DFT results

r2SCAN+rVV10 gives PbRb<sub>2</sub>Br<sub>3</sub>Cl (space group Immm) a m<sub>h</sub>* along b of 0.19 m_e and a m<sub>h</sub>* along a of 0.27 m_e.

r2SCAN+rVV10 predicts that CuCaBaTe<sub>3</sub> (space group Cmcm) has a maximum ρλ over the transport axes of 101 ×10⁻¹⁶ Ω m².